| compound | symmetry | functional | remark | result |
|---|---|---|---|---|
| La2HgO2S2 | P42/nmc, #137 | DFT (r2SCAN) | - | average volume per atom 21 Å³ per atom |
| ThZr2Co9 | R-3m | DFT (r2SCAN) | - | calculated band-gap energy 0.0 eV |
| Gd2CoSn6 | Cmmm, #65 | DFT (r2SCAN) | - | magnetic moment per atom 0.0 μ_B/atom |
| WNiP | P-62m, #189 | OFR2 | - | magnetic moment per atom 0.0 μ_B/atom |
| SnGe11N16(10-2) surface | Pm, #6 | DFT (r2SCAN) | may be polar | γ_surf 1.6 J/m^2 |
| CoSi4 | I4/mmm, #139 | DFT-PBEsol | - | modulus of rigidity (G) 86 GPa; modulus of elasticity 218 GPa |
| Fe2Co13(40-1) surface | C2/m, #12 | DFT (r2SCAN) | - | γ_surf 2.6 J/m^2 |
| Zn16Si16Sb31N | C2, #5 | HSEsol | - | average volume per atom 26 Å³ per atom |